First-principles data

AlN (P63mc) with Te on 2.78% of the N sites (1.3×10²¹ cm⁻³), periodic array of neutral dopants, at the undoped r2SCAN lattice, site symmetry m, no spin-orbit coupling
functional: TASK on r2SCAN geometries
remark: not checked against measurements
shift of the conduction band minimum on doping, referenced to the host atomic cores: -0.098 eV
unfolded spectral weight of the conduction band minimum: 66 %
percentage contribution of tellurium to the conduction band minimum (CBM): 0.8 %
exchange splitting of the conduction band minimum (minority minus majority spin): -0.103 eV

F-43m AlP host with magnesium incorporated at 1.56% of the aluminum lattice positions (3.8×10²⁰ cm⁻³), neutral dopants in a periodic supercell, undoped r2SCAN lattice parameters, without SOC
functional: HSE06 on r2SCAN geometries
remark: not checked against measurements; its carriers are neither clearly free nor bound
shift of the conduction band minimum on doping, referenced to the host atomic cores: 0.025 eV
unfolded spectral weight of the conduction band minimum: 99 %
percentage contribution of magnesium to the conduction band minimum (CBM): 0.2 %

F-43m AlP host with cadmium incorporated at 1.56% of the aluminum lattice positions (3.8×10²⁰ cm⁻³), neutral dopants in a periodic supercell, undoped r2SCAN lattice parameters, without SOC
functional: TASK on r2SCAN geometries
remark: not checked against measurements; its carriers are neither clearly free nor bound
shift of the conduction band minimum on doping, referenced to the host atomic cores: 0.030 eV
unfolded spectral weight of the conduction band minimum: 99 %
percentage contribution of cadmium to the conduction band minimum (CBM): 0.7 %